With LC-ωPBE-D3(BJ)/SMD//B3LYP-D4, we obtain for SiH<sub>2</sub>(GeH<sub>3</sub>)-H + OH⁻ (aqueous Si-H cleavage, SiGe cluster model) (3 additional explicit water molecules, 1 M etchant, associative mechanism) (remark: this method missed its lab check) a ΔG<sub>RC</sub> relative to isolated reactants (T = 25 °C) of 30.0 kJ mol⁻¹, a G<sub>rel</sub> of the 1st TS (forming Si–O bond, 25 °C, zero at separated reactants) of 58.8 kJ mol⁻¹, a G(first intermediate, adduct) − G(separated reactants) at 25 °C of 38.0 kJ mol⁻¹, a Gibbs free energy of TS2 (Si–H bond cleavage) relative to the separated reactants at 25 °C of 75.1 kJ mol⁻¹, a G<sub>rel</sub> of intermediate 2 after bond scission and attachment of a new group to the center (25 °C, reference: separated reactants) of 60.3 kJ mol⁻¹ and a ΔG of the product complex vs. separated reactants (25 °C) of -55.2 kJ mol⁻¹.
Calculations on Si-Si bond cleavage by aqueous HF in the SiH(GeH<sub>3</sub>)(SiH<sub>3</sub>)-SiH<sub>3</sub> cluster model of SiGe (3 additional explicit water molecules, 1 M etchant, associative mechanism) with ωB97M-V/SMD//B3LYP-D4 (remark: this method missed its lab check) yield a ΔG<sub>RC</sub> relative to isolated reactants (T = 25 °C) of 30.5 kJ mol⁻¹, a free energy ΔG of the reaction intermediate referenced to infinitely separated reactants (adduct, 25 °C) of 83.8 kJ mol⁻¹, a ΔG‡ measured from the separated reactants at 25 °C (TS2: Si–Si scission and H transfer) of 121.0 kJ mol⁻¹ and a ΔG of the product complex vs. separated reactants (25 °C) of -40.9 kJ mol⁻¹.